Relaxed structures from a DFT study of Mg on Si's site at the Si core of the Lomer edge dislocation in SiC (F-43m)

They can include metastable forms and reference structures, such as a clean host or a free molecule. Learned potentials proposed many of the starting structures, and made any amorphous part.

The defect in the dipole's cell (C280MgSi279, charge +2, net moment 2 μB), relaxed in r2SCAN:
560
Lattice="15.3561 -15.482 -1.5404 15.3562 15.482 1.5401 0 0 12.3218" pbc="T T T"
Si 15.306 -13.826 0.001
C 13.909 -12.655 0.001
C 16.959 -12.73 0.001
Si 15.748 -9.4 0
Si 18.831 -9.445 0.003
Si 12.738 -9.321 0.001
Si 9.729 -9.207 0.001
C 20.437 -8.364 -0.003
C 14.275 -8.265 -0.001
C 17.314 -8.308 -0.001
C 8.188 -8.192 0
C 11.27 -8.206 0
Si 6.645 -5.158 0
Si 9.725 -5.158 0
Si 12.733 -5.068 -0.001
Si 15.732 -4.99 -0.001
Si 18.823 -4.953 -0.001
Si 21.967 -4.885 0
Si 25.119 -4.884 0.001
C 8.186 -4.173 -0.001
C 5.17 -4.061 0.002
C 11.195 -4.049 -0.002
C 14.164 -3.901 -0.001
C 17.215 -3.86 -0.001
C 20.339 -3.793 -0.001
C 26.744 -3.793 0.002
C 23.542 -3.696 0
Si 7.012 -1.05 -0.01
Si 9.333 -1.011 -0.009
Si 4.132 -0.702 0.017
Si 12.193 -0.663 -0.002
Si 1.105 -0.591 0.003
Si 15.247 -0.579 -0.001
Si 18.355 -0.518 -0.001
Si 28.723 -0.521 0.002
Si 21.548 -0.37 -0.001
Si 25.535 -0.37 0.001
C 5.781 0.268 0.138
C 15.06 -14.909 1.542
Si 14.073 -11.567 1.541
Si 17.121 -11.635 1.541
C 18.757 -10.563 1.542
C 15.661 -10.492 1.54
C 12.674 -10.376 1.541
Si 8.187 -7.18 1.54
Si 11.273 -7.185 1.54
Si 14.287 -7.196 1.54
Si 17.326 -7.195 1.54
Si 20.439 -7.211 1.539
Si 23.545 -7.212 1.54
C 6.64 -6.173 1.541
C 9.735 -6.172 1.54
C 12.778 -6.114 1.539
C 15.787 -6.082 1.539
C 18.868 -6.079 1.539
C 21.988 -6.04 1.54
Si 8.19 -3.17 1.536
Si 5.236 -3.021 1.541
Si 11.12 -3.005 1.536
Si 14.038 -2.818 1.539
Si 17.096 -2.761 1.539
Si 20.256 -2.671 1.539
Si 26.827 -2.671 1.542
Si 23.543 -2.543 1.541
C 6.763 -2.055 1.548
C 9.598 -2.031 1.531
C 12.445 -1.748 1.538
C 15.466 -1.666 1.539
C 18.56 -1.611 1.539
C 28.519 -1.615 1.542
C 21.77 -1.481 1.54
C 25.311 -1.482 1.541
Si 6.202 1.432 1.549
Si 10.143 1.445 1.537
Si 3.033 1.588 1.539
Si 13.327 1.603 1.539
Si 16.417 1.662 1.539
Si 19.439 1.754 1.539
Si 27.646 1.753 1.542
Si 22.255 2.079 1.54
Si 24.832 2.079 1.542
C 8.216 2.412 1.53
C 11.607 2.659 1.54
C 14.771 2.757 1.54
C 17.821 2.828 1.54
C 20.706 3.045 1.54
C 26.381 3.045 1.541
C 23.543 3.32 1.54
Si 6.633 5.931 1.534
Si 9.773 5.961 1.547
Si 12.91 6.046 1.544
Si 15.985 6.086 1.542
Si 18.994 6.162 1.54
Si 22.002 6.275 1.54
C 8.193 7.107 1.54
C 11.312 7.141 1.548
C 14.424 7.18 1.543
C 17.458 7.217 1.542
C 20.462 7.276 1.541
Si 18.988 10.407 1.542
Si 12.908 10.532 1.543
Si 15.992 10.489 1.542
C 14.51 11.62 1.543
C 17.556 11.57 1.543
C 3.899 -1.781 1.555
C 4.764 2.654 1.551
Si 15.311 -13.824 3.082
C 13.912 -12.655 3.081
C 16.964 -12.729 3.081
Si 15.747 -9.398 3.081
Si 18.827 -9.443 3.081
Si 12.738 -9.321 3.081
Si 9.729 -9.207 3.081
C 20.433 -8.359 3.081
C 14.275 -8.264 3.08
C 17.312 -8.306 3.08
C 8.188 -8.192 3.081
C 11.27 -8.206 3.081
Si 6.647 -5.158 3.08
Si 9.727 -5.156 3.079
Si 12.733 -5.068 3.079
Si 15.732 -4.99 3.08
Si 18.823 -4.954 3.08
Si 21.967 -4.885 3.081
Si 25.119 -4.883 3.081
C 8.187 -4.17 3.079
C 5.173 -4.06 3.083
C 11.196 -4.048 3.077
C 14.165 -3.901 3.079
C 17.216 -3.861 3.079
C 20.339 -3.793 3.08
C 26.744 -3.792 3.082
C 23.542 -3.695 3.081
Si 7.033 -1.037 3.082
Si 9.336 -1.03 3.079
Si 4.164 -0.687 3.083
Si 12.193 -0.669 3.079
Si 1.118 -0.588 3.082
Si 15.246 -0.58 3.079
Si 18.354 -0.518 3.079
Si 28.728 -0.52 3.082
Si 21.548 -0.37 3.08
Si 25.537 -0.37 3.082
C 5.887 0.373 3.096
C 10.479 0.384 3.08
C 2.791 0.511 3.082
C 13.578 0.52 3.08
C 16.666 0.577 3.08
C 19.762 0.672 3.08
C 27.322 0.671 3.082
C 22.727 1.066 3.08
C 24.358 1.065 3.082
Si 8.194 3.578 3.076
Si 4.905 3.764 3.085
Si 11.471 3.766 3.08
Si 14.608 3.852 3.08
Si 17.657 3.917 3.08
Si 20.61 4.096 3.08
Si 26.478 4.096 3.082
Si 23.544 4.284 3.081
C 6.598 4.776 3.079
C 9.785 4.786 3.081
C 12.976 4.923 3.081
C 16.071 4.991 3.081
C 19.058 5.106 3.081
C 22.015 5.269 3.08
C 25.074 5.269 3.081
Si 11.3 8.283 3.084
Si 14.405 8.29 3.083
Si 17.441 8.285 3.082
Si 20.456 8.297 3.081
C 9.742 9.444 3.082
C 12.865 9.41 3.084
C 15.941 9.398 3.083
C 18.95 9.363 3.083
Si 17.671 12.647 3.088
Si 14.626 12.719 3.083
C 16.252 13.806 3.084
C 15.06 -14.909 4.622
Si 14.073 -11.567 4.622
Si 17.121 -11.635 4.621
C 18.757 -10.563 4.62
C 15.661 -10.492 4.621
C 12.674 -10.376 4.621
Si 8.187 -7.18 4.62
Si 11.273 -7.184 4.621
Si 14.287 -7.196 4.62
Si 17.326 -7.195 4.62
Si 20.439 -7.211 4.622
Si 23.544 -7.212 4.621
C 6.641 -6.172 4.621
C 9.735 -6.17 4.62
C 12.777 -6.113 4.62
C 15.787 -6.082 4.62
C 18.868 -6.08 4.621
C 21.988 -6.04 4.621
Si 8.187 -3.168 4.621
Si 5.245 -3.018 4.622
Si 11.123 -3.009 4.62
Si 14.038 -2.819 4.62
Si 17.096 -2.761 4.62
Si 20.256 -2.671 4.62
Si 26.828 -2.671 4.622
Si 23.543 -2.543 4.621
C 6.766 -2.048 4.621
C 9.602 -2.039 4.62
C 3.92 -1.764 4.622
C 12.446 -1.75 4.62
C 15.465 -1.666 4.62
C 18.559 -1.611 4.62
C 28.523 -1.613 4.622
C 21.77 -1.481 4.62
C 25.313 -1.482 4.622
Si 6.236 1.446 4.621
Si 10.138 1.442 4.62
Si 3.046 1.595 4.622
Si 13.323 1.603 4.62
Si 16.415 1.662 4.62
Si 19.438 1.755 4.62
Si 27.648 1.754 4.622
Si 22.255 2.079 4.62
Si 24.832 2.079 4.622
C 8.19 2.41 4.621
C 4.776 2.656 4.621
C 11.599 2.657 4.621
C 14.767 2.757 4.621
C 17.819 2.828 4.621
C 20.705 3.045 4.62
C 26.382 3.045 4.621
C 23.544 3.32 4.621
Si 6.625 5.941 4.621
Si 9.756 5.946 4.621
Si 12.904 6.042 4.621
Si 15.982 6.085 4.621
Si 18.993 6.162 4.62
Si 22.002 6.275 4.62
C 8.188 7.107 4.621
C 11.302 7.13 4.621
C 14.419 7.176 4.622
C 17.456 7.215 4.622
C 20.462 7.276 4.621
Si 18.99 10.408 4.622
Si 12.909 10.534 4.622
Si 15.992 10.488 4.624
C 14.512 11.621 4.623
C 17.556 11.567 4.626
C 5.887 0.372 6.146
Si 15.306 -13.826 6.163
C 13.909 -12.655 6.162
C 16.959 -12.73 6.161
Si 15.747 -9.399 6.161
Si 18.831 -9.445 6.158
Si 12.738 -9.321 6.161
Si 9.729 -9.207 6.161
C 20.437 -8.364 6.164
C 14.275 -8.265 6.16
C 17.314 -8.308 6.162
C 8.189 -8.192 6.161
C 11.27 -8.206 6.161
Si 6.647 -5.158 6.161
Si 9.727 -5.156 6.162
Si 12.733 -5.068 6.161
Si 15.732 -4.99 6.161
Si 18.823 -4.953 6.161
Si 21.967 -4.885 6.161
Si 25.12 -4.884 6.161
C 8.187 -4.17 6.162
C 5.173 -4.06 6.16
C 11.196 -4.048 6.162
C 14.165 -3.901 6.161
C 17.216 -3.86 6.16
C 20.34 -3.793 6.16
C 26.745 -3.793 6.162
C 23.542 -3.696 6.161
Si 7.032 -1.038 6.16
Si 9.336 -1.03 6.162
Si 4.164 -0.687 6.16
Si 12.193 -0.669 6.16
Si 1.118 -0.588 6.163
Si 15.246 -0.58 6.16
Si 18.354 -0.518 6.16
Si 28.728 -0.52 6.162
Si 21.548 -0.37 6.16
Si 25.537 -0.37 6.162
C 10.479 0.384 6.161
C 2.791 0.511 6.162
C 13.578 0.52 6.161
C 16.666 0.577 6.16
C 19.762 0.672 6.16
C 27.322 0.671 6.162
C 22.727 1.066 6.16
C 24.359 1.065 6.162
Si 8.194 3.578 6.166
Si 4.905 3.764 6.158
Si 11.47 3.765 6.161
Si 14.608 3.852 6.161
Si 17.657 3.917 6.16
Si 20.61 4.096 6.16
Si 26.478 4.096 6.162
Si 23.544 4.284 6.161
C 6.598 4.776 6.163
C 9.785 4.786 6.161
C 12.976 4.922 6.161
C 16.071 4.991 6.161
C 19.058 5.106 6.161
C 22.015 5.269 6.161
C 25.074 5.269 6.161
Si 11.3 8.282 6.159
Si 14.404 8.289 6.16
Si 17.441 8.284 6.161
Si 20.457 8.297 6.16
C 9.742 9.444 6.161
C 12.865 9.409 6.16
C 15.94 9.395 6.162
C 18.951 9.362 6.162
Si 14.63 12.72 6.162
Si 17.681 12.653 6.162
C 16.26 13.809 6.162
C 15.047 -14.912 7.702
Si 14.07 -11.568 7.702
Si 17.116 -11.642 7.704
C 18.756 -10.568 7.702
C 15.66 -10.493 7.701
C 12.673 -10.376 7.701
Si 8.187 -7.18 7.701
Si 11.273 -7.185 7.701
Si 14.288 -7.196 7.701
Si 17.327 -7.196 7.701
Si 20.44 -7.212 7.702
Si 23.547 -7.213 7.702
C 6.641 -6.173 7.701
C 9.735 -6.172 7.701
C 12.778 -6.114 7.701
C 15.788 -6.083 7.701
C 18.869 -6.08 7.701
C 21.99 -6.04 7.701
Si 8.19 -3.17 7.705
Si 5.236 -3.021 7.702
Si 11.12 -3.005 7.704
Si 14.037 -2.818 7.701
Si 17.096 -2.76 7.7
Si 20.256 -2.671 7.7
Si 26.827 -2.671 7.702
Si 23.543 -2.543 7.701
C 6.763 -2.056 7.694
C 9.598 -2.031 7.709
C 3.899 -1.781 7.689
C 12.445 -1.748 7.702
C 15.465 -1.666 7.7
C 18.56 -1.611 7.7
C 28.519 -1.615 7.702
C 21.771 -1.481 7.701
C 25.312 -1.482 7.702
Si 6.202 1.431 7.694
Si 10.143 1.445 7.704
Si 3.033 1.588 7.704
Si 13.327 1.603 7.701
Si 16.417 1.662 7.7
Si 19.439 1.754 7.7
Si 27.646 1.753 7.703
Si 22.255 2.079 7.7
Si 24.832 2.079 7.702
C 8.216 2.412 7.712
C 4.764 2.653 7.692
C 11.607 2.659 7.702
C 14.771 2.757 7.701
C 17.821 2.828 7.701
C 20.706 3.045 7.701
C 26.381 3.045 7.702
C 23.543 3.32 7.701
Si 6.633 5.931 7.708
Si 9.773 5.961 7.696
Si 12.91 6.046 7.699
Si 15.985 6.086 7.701
Si 18.994 6.162 7.7
Si 22.003 6.275 7.701
C 8.193 7.106 7.702
C 11.312 7.14 7.695
C 14.423 7.179 7.701
C 17.458 7.216 7.702
C 20.463 7.276 7.701
Si 18.99 10.407 7.701
Si 12.908 10.532 7.701
Si 15.992 10.487 7.7
C 14.511 11.62 7.702
C 17.556 11.567 7.698
C 5.781 0.268 9.105
Si 15.294 -13.828 9.243
C 13.9 -12.655 9.242
C 16.933 -12.737 9.242
Si 15.748 -9.4 9.241
Si 18.833 -9.448 9.241
Si 12.738 -9.321 9.242
Si 9.729 -9.207 9.242
C 20.438 -8.364 9.241
C 14.276 -8.266 9.241
C 17.315 -8.31 9.241
C 8.189 -8.192 9.241
C 11.27 -8.206 9.241
Si 6.645 -5.159 9.242
Si 9.725 -5.158 9.242
Si 12.733 -5.068 9.241
Si 15.732 -4.99 9.241
Si 18.823 -4.953 9.241
Si 21.968 -4.886 9.241
Si 25.12 -4.884 9.242
C 8.186 -4.173 9.242
C 5.17 -4.061 9.242
C 11.195 -4.049 9.242
C 14.164 -3.901 9.241
C 17.215 -3.86 9.24
C 20.34 -3.793 9.241
C 26.744 -3.793 9.242
C 23.542 -3.696 9.242
Si 9.333 -1.011 9.249
Si 4.133 -0.702 9.227
Si 12.193 -0.663 9.242
Si 1.105 -0.591 9.242
Si 15.247 -0.579 9.24
Si 18.355 -0.518 9.24
Si 28.723 -0.522 9.242
Si 21.548 -0.37 9.24
Si 25.535 -0.37 9.242
C 10.489 0.394 9.247
C 2.76 0.5 9.24
C 13.585 0.521 9.242
C 16.67 0.577 9.241
C 19.764 0.672 9.241
C 27.317 0.67 9.242
C 22.727 1.066 9.241
C 24.357 1.065 9.242
Si 4.912 3.742 9.234
Si 11.496 3.773 9.241
Si 14.618 3.853 9.241
Si 17.662 3.917 9.241
Si 20.612 4.096 9.24
Si 26.477 4.096 9.242
Si 23.544 4.284 9.241
C 9.826 4.821 9.225
C 12.994 4.93 9.239
C 16.078 4.993 9.241
C 19.061 5.107 9.241
C 22.015 5.27 9.241
C 25.074 5.269 9.241
Si 11.302 8.283 9.24
Si 14.407 8.29 9.241
Si 17.442 8.285 9.241
Si 20.457 8.297 9.241
C 9.744 9.444 9.242
C 12.867 9.409 9.241
C 15.942 9.398 9.242
C 18.951 9.363 9.242
Si 17.671 12.646 9.236
Si 14.626 12.718 9.242
C 16.252 13.806 9.241
Si 7.012 -1.05 9.251
Si 8.287 3.592 9.255
C 6.619 4.755 9.253
C 15.047 -14.912 10.784
Si 14.07 -11.568 10.782
Si 17.116 -11.642 10.78
C 18.756 -10.568 10.781
C 15.66 -10.493 10.782
C 12.673 -10.376 10.782
Si 8.186 -7.18 10.782
Si 11.273 -7.186 10.782
Si 14.288 -7.197 10.781
Si 17.327 -7.196 10.781
Si 20.44 -7.212 10.78
Si 23.547 -7.212 10.781
C 6.64 -6.173 10.782
C 9.735 -6.173 10.782
C 12.778 -6.115 10.781
C 15.788 -6.083 10.78
C 18.869 -6.079 10.781
C 21.99 -6.041 10.781
Si 8.185 -3.172 10.782
Si 5.23 -3.023 10.782
Si 11.118 -3.005 10.781
Si 14.036 -2.817 10.781
Si 17.096 -2.76 10.78
Si 20.256 -2.671 10.781
Si 26.826 -2.671 10.783
Si 23.543 -2.543 10.782
C 6.756 -2.061 10.782
C 9.594 -2.033 10.781
C 3.905 -1.77 10.783
C 12.444 -1.748 10.781
C 15.465 -1.665 10.781
C 18.56 -1.611 10.781
C 28.518 -1.615 10.783
C 21.771 -1.481 10.781
C 25.311 -1.482 10.783
Mg 6.572 1.496 10.781
Si 10.185 1.502 10.781
Si 3.012 1.576 10.783
Si 13.345 1.611 10.781
Si 16.425 1.663 10.781
Si 19.442 1.754 10.781
Si 27.641 1.753 10.783
Si 22.255 2.078 10.781
Si 24.83 2.078 10.783
C 8.511 2.509 10.782
C 4.607 2.685 10.783
C 11.669 2.666 10.782
C 14.791 2.758 10.782
C 17.828 2.828 10.782
C 20.708 3.046 10.781
C 26.378 3.045 10.782
C 23.543 3.32 10.782
Si 6.634 5.931 10.782
Si 9.778 5.96 10.782
Si 12.915 6.046 10.782
Si 15.987 6.086 10.782
Si 18.995 6.162 10.781
Si 22.003 6.275 10.781
C 8.196 7.106 10.782
C 11.315 7.14 10.782
C 14.426 7.18 10.783
C 17.459 7.217 10.783
C 20.463 7.277 10.782
Si 18.988 10.407 10.782
Si 12.908 10.532 10.783
Si 15.992 10.489 10.782
C 14.51 11.619 10.783
C 17.556 11.57 10.782
C 10.489 0.394 12.315
C 2.76 0.5 12.326
C 13.585 0.521 12.321
C 16.67 0.577 12.321
C 19.764 0.672 12.321
C 27.317 0.67 12.323
C 22.727 1.066 12.321
C 24.357 1.065 12.323
Si 8.287 3.593 12.309
Si 4.912 3.742 12.33
Si 11.497 3.774 12.322
Si 14.618 3.853 12.322
Si 17.662 3.917 12.321
Si 20.612 4.096 12.321
Si 26.477 4.096 12.323
Si 23.544 4.284 12.322
C 6.62 4.755 12.311
C 9.826 4.822 12.339
C 12.994 4.931 12.325
C 16.078 4.994 12.323
C 19.061 5.107 12.322
C 22.015 5.27 12.322
C 25.073 5.269 12.322
Si 11.302 8.283 12.325
Si 14.407 8.29 12.324
Si 17.442 8.285 12.323
Si 20.456 8.297 12.322
C 9.744 9.444 12.323
C 12.867 9.409 12.324
C 15.942 9.398 12.324
C 18.951 9.363 12.323
Si 14.625 12.718 12.323
Si 17.674 12.652 12.323
C 16.249 13.805 12.323
